- gaseous 4-ClC6H4NH2, name: 4-chloroaniline: r2SCAN-D4//ωB97X-D3(BJ) IP_ad 7.42 eV
- gaseous Zn(CH2Ph)Cl, name: (benzyl)chlorozinc: r2SCAN-D4//ωB97X-D3(BJ) (remark: not checked against measurements) IP_ad 8.03 eV, adiabatic electron affinity (AEA) 0.69 eV, vertical detachment energy (VDE) of the anion 1.71 eV
- gaseous AsCl2(NEtMe), name: dichloro(ethylmethylamino)arsine: ωB97M-V//ωB97X-D3(BJ) (remark: not checked against measurements; the ion is at best metastable) IP_ad 8.32 eV
- gaseous LaBr3, name: lanthanum tribromide: CCSD(T)//ωB97X-D3(BJ) (remark: not checked against measurements) IP_ad 9.55 eV, EA_v 1.56 eV, adiabatic electron affinity (AEA) 1.71 eV, vertical detachment energy (VDE) of the anion 1.77 eV